Computed values

compound; symmetry; system; functional; unit-cell edge length a [Å]; c-axis lattice parameter [Å]; ⟨d_NN⟩ (dopant site, 2-fold coordination) [Å]; volumetric strain based on volume per atom [%]
CuK4O2RbSe; P4/mmm; Cs_Rb defect, 1 in 4; r²SCAN; 5.277; 9.151; 2.849; 1.083